DFT results

- YZnSn2 (P4/nmm): PBEsol + spin-orbit coupling Drude plasma frequency in the a direction 5.3 eV, Drude plasma energy ħω_p in the c direction 4.0 eV
- Pt4Si (P4/nmm): DFT-r2SCAN ħω_p 5.5 eV, rms Fermi velocity 0.62 ×10⁶ m/s, electronic density of states N(E_F) for both spin directions 0.46 per eV per atom, electron–phonon coupling constant λ 0.29, electron-phonon coupling parameter for transport 0.30, phonon energy at which the cumulative transport electron-phonon coupling reaches half its total 12 meV
- ZrTa2Al4 (I4/mmm): PBEsol + spin-orbit coupling Drude plasma frequency in the a direction 1.7 eV, Drude plasma energy ħω_p in the c direction 1.9 eV
- Hf3B4 (Immm): PBEsol + spin-orbit coupling ħω_p 4.3 eV, rms Fermi velocity 0.49 ×10⁶ m/s, ω_log 28 meV, coupling-weighted RMS phonon energy 43 meV, EPC constant λ × second moment of the phonon energy ⟨ω²⟩ 490 meV², energy below which phonons contribute 50% of the EPC constant λ 20 meV
- YNiSi3 (Cmmm): DFT-r2SCAN Drude plasma frequency in the a direction 5.0 eV, plasma frequency along the b axis 2.6 eV, Drude plasma energy ħω_p in the c direction 4.6 eV
- Sr2PdAu3Al4 (P-4m2): PBEsol + spin-orbit coupling ħω_p 4.4 eV, rms Fermi velocity 0.55 ×10⁶ m/s, electronic density of states N(E_F) for both spin directions 0.51 per eV per atom, electron–phonon coupling constant λ 0.50, electron-phonon coupling parameter for transport 0.53, phonon energy at which the cumulative transport electron-phonon coupling reaches half its total 8.6 meV
- LaCoGe3 (I4mm): DFT-r2SCAN Drude plasma frequency in the a direction 3.4 eV, Drude plasma energy ħω_p in the c direction 3.7 eV
- Ta4N5 (I4/m): PBEsol + spin-orbit coupling ħω_p 5.4 eV, rms Fermi velocity 0.86 ×10⁶ m/s, electronic density of states N(E_F) for both spin directions 0.17 per eV per atom, electron–phonon coupling constant λ 0.70, electron-phonon coupling parameter for transport 1.01, phonon energy at which the cumulative transport electron-phonon coupling reaches half its total 16 meV
- L12 FePt3: DFT-PBEsol plasma energy of the carriers of each spin 3.0 eV, N(E_F) per spin 0.40 per eV per atom, electron–phonon coupling constant λ for each spin channel 0.30, transport electron-phonon coupling constant for each spin channel 0.33
- BaSrGa2Ge2 (P63/mmc): DFT-r2SCAN Drude plasma frequency in the a direction 3.1 eV, Drude plasma energy ħω_p in the c direction 3.4 eV
- LaPt4In (F-43m): PBEsol + spin-orbit coupling ħω_p 2.9 eV, rms Fermi velocity 0.36 ×10⁶ m/s, electronic density of states N(E_F) for both spin directions 0.46 per eV per atom, electron–phonon coupling constant λ 0.73, electron-phonon coupling parameter for transport 0.72, phonon energy at which the cumulative transport electron-phonon coupling reaches half its total 5.7 meV
- HfTaN (P4/nmm): PBEsol + spin-orbit coupling ħω_p 5.0 eV, rms Fermi velocity 0.53 ×10⁶ m/s, electronic density of states N(E_F) for both spin directions 0.47 per eV per atom, electron–phonon coupling constant λ 0.51, electron-phonon coupling parameter for transport 0.61, phonon energy at which the cumulative transport electron-phonon coupling reaches half its total 17 meV